Simulation summary

Cs3(SH)S [#14]
functional: hybrid DFT (HSE06)
computed electronic band gap: 2.82 eV

Ta4N5(130) slab [#87]
functional: r2SCAN+rVV10
electron work function: 3.20 eV